Computed values

crystal & space group & case & theory & remark & result \\
\hline
Sn$_{4}$S$_{5}$SeTe$_{2}$ & No. 6 & Br$_{\mathrm{S}}$ (site 5 of 5), 1 out of 10 & HSEsol & - & electronic DOS in a window of about ±0.4 eV centered on the Fermi energy 0.190 states/eV per atom \\
Zr3Co2PdAl3 & P31m & neutral Pd-on-Al antisite, 27-atom cell & PBEsol & - & electronic DOS in a window of about ±0.4 eV centered on the Fermi energy 0.673 states/eV per atom \\
Y$_{2}$Pt$_{3}$PdGa$_{4}$ & No. 21 & Ge$_{\mathrm{Ga}}$ (site 2 of 3), 1 out of 12 & r²SCAN & - & electronic DOS in a window of about ±0.4 eV centered on the Fermi energy 0.482 states/eV per atom \\
Ti6ZnBi & Pm-3 & Pb substituting for Bi, 1 in 4 & AM05 & - & electronic DOS in a window of about ±0.4 eV centered on the Fermi energy 1.416 states/eV per atom \\
YB & No. 166 & neutral Va$_{\mathrm{B}}$, calculated in a cell of 28 atoms & r2SCAN+D3(BJ)-ATM & - & electronic DOS in a window of about ±0.4 eV centered on the Fermi energy 0.696 states/eV per atom \\
MoTiBa$_{2}$O$_{6}$ & I4/mmm & - & r2SCAN+rVV10 & - & electronic DOS in a window of about ±0.4 eV centered on the Fermi energy 0.349 states/eV per atom \\
NbAu2 & I4/mmm & neutral Nb-on-Au antisite, 27-atom cell & LDA & - & electronic DOS in a window of about ±0.4 eV centered on the Fermi energy 0.685 states/eV per atom \\
ZrGaAl & No. 62 & neutral Zr$_{\mathrm{Ga}}$, calculated in a cell of 24 atoms & LDA & - & electronic DOS in a window of about ±0.4 eV centered on the Fermi energy 0.458 states/eV per atom \\
Zr3AlCN & P-3m1 & neutral Zr vacancy (next to 3 C), 36-atom cell & PBEsol & - & electronic DOS in a window of about ±0.4 eV centered on the Fermi energy 0.447 states/eV per atom \\
La2Rh4AlGe3 & P-4m2 & - & rev-vdW-DF2 & - & electronic DOS in a window of about ±0.4 eV centered on the Fermi energy 0.640 states/eV per atom \\
Cs2NaYbCl6 & Fm-3m & - & HSE06 & - & electronic DOS in a window of about ±0.4 eV centered on the Fermi energy 0.864 states/eV per atom \\
W2CoPt & I4/mmm & - & r²SCAN & - & electronic DOS in a window of about ±0.4 eV centered on the Fermi energy 0.662 states/eV per atom \\
Ba$_{2}$CuGeSi$_{2}$ & No. 69 & - & HSE06 & - & electronic DOS in a window of about ±0.4 eV centered on the Fermi energy 0.210 states/eV per atom \\
Zr$_{2}$VSe$_{6}$ & No. 12 & - & vdW-DF2 & - & electronic DOS in a window of about ±0.4 eV centered on the Fermi energy 0.497 states/eV per atom; spin polarisation in the vicinity of the Fermi level 69.08 %; largest atomic spin magnetic moment 1.270 μ_B \\
Ti$_{3}$C$_{2}$O & No. 12 & - & r²SCAN & - & electronic DOS in a window of about ±0.4 eV centered on the Fermi energy 0.332 states/eV per atom \\
Ca$_{2}$TiRh$_{4}$As$_{3}$ & No. 115 & P$_{\mathrm{As}}$ (4-fold site), 1 out of 9 & r2SCAN+rVV10 & - & electronic DOS in a window of about ±0.4 eV centered on the Fermi energy 0.562 states/eV per atom \\
Hf$_{2}$PbC MAX phase & - & P$_{\mathrm{C}}$, 1 out of 8 & PBEsol & - & electronic DOS in a window of about ±0.4 eV centered on the Fermi energy 0.386 states/eV per atom \\
V$_{3}$S$_{4}$ & No. 176 & I$_{\mathrm{S}}$ (4-fold site), 1 out of 16 & r2SCAN+SOC & - & electronic DOS in a window of about ±0.4 eV centered on the Fermi energy 0.459 states/eV per atom \\
Lu$_{5}$Ge$_{3}$C & No. 193 & neutral Ge$_{\mathrm{C}}$, calculated in a cell of 36 atoms & BEEF-vdW & - & electronic DOS in a window of about ±0.4 eV centered on the Fermi energy 0.454 states/eV per atom \\
Ca$_{3}$Pt$_{2}$Rh$_{2}$Ge$_{4}$ & No. 71 & neutral Rh$_{\mathrm{Ge}}$ (3-fold site), calculated in a cell of 33 atoms & r2SCAN+SOC & - & electronic DOS in a window of about ±0.4 eV centered on the Fermi energy 0.397 states/eV per atom \\
Sc$_{3}$CoPd$_{2}$ & No. 123 & - & r²SCAN & - & electronic DOS in a window of about ±0.4 eV centered on the Fermi energy 0.539 states/eV per atom; spin polarisation in the vicinity of the Fermi level 10.33 %; largest atomic spin magnetic moment 1.453 μ_B \\
Sc$_{2}$Pt$_{9}$Zn & No. 123 & - & MVS & - & electronic DOS in a window of about ±0.4 eV centered on the Fermi energy 0.633 states/eV per atom \\
TiAl$_{12}$ & No. 204 & - & LDA & - & electronic DOS in a window of about ±0.4 eV centered on the Fermi energy 0.546 states/eV per atom \\
Ti$_{10}$Ga$_{3}$As$_{3}$ & No. 189 & neutral Ti$_{\mathrm{i}}$, calculated in a cell of 48 atoms & LDA & - & electronic DOS in a window of about ±0.4 eV centered on the Fermi energy 0.826 states/eV per atom \\
CrB$_{2}$ & No. 194 & neutral Va$_{\mathrm{Cr}}$, calculated in a cell of 48 atoms & HSE06 & - & electronic DOS in a window of about ±0.4 eV centered on the Fermi energy 0.205 states/eV per atom \\
Hf$_{3}$TiN$_{4}$ & No. 65 & - & HSE06 & - & electronic DOS in a window of about ±0.4 eV centered on the Fermi energy 0.278 states/eV per atom \\
Pt$_{5}$InBi & No. 123 & neutral Va$_{\mathrm{Pt}}$ (10-fold site), calculated in a cell of 28 atoms & HSE06 & - & electronic DOS in a window of about ±0.4 eV centered on the Fermi energy 0.253 states/eV per atom \\
Sr2Ni4SnSb3 & P-4m2 & - & r2SCAN-L & - & electronic DOS in a window of about ±0.4 eV centered on the Fermi energy 0.597 states/eV per atom \\
Hf$_{3}$Fe$_{2}$Ni & No. 123 & - & r2SCAN+rVV10 & - & electronic DOS in a window of about ±0.4 eV centered on the Fermi energy 0.679 states/eV per atom \\
Nb$_{3}$In & No. 123 & neutral Nb$_{\mathrm{In}}$, calculated in a cell of 32 atoms & PBEsol & - & electronic DOS in a window of about ±0.4 eV centered on the Fermi energy 0.739 states/eV per atom \\
Y$_{6}$RuIn$_{2}$ & No. 189 & neutral In$_{\mathrm{Y}}$ (13-fold site), calculated in a cell of 54 atoms & r2SCAN+SOC & - & electronic DOS in a window of about ±0.4 eV centered on the Fermi energy 1.000 states/eV per atom \\
Mo5RuAgAl & Pmm2, no. 25 & neutral Mo(Ag), 32-atom simulation cell & PBEsol & doubtful: the average over energy may be far from the value at the Fermi level itself, and can even change the other way & electronic DOS in a window of about ±0.4 eV centered on the Fermi energy 0.657 states/eV per atom \\